Calculated properties

strontium magnesium telluride Sr2MgTe3 (Pnma) by r2SCAN+rVV10 -> electric field gradient V_zz at Mg -0.122 ×10²¹ V/m², η of the EFG at Mg 0.19, magnitude of e²qQ/h at the Mg site 0.589 MHz, highest-frequency Mg NQR line 0.175 MHz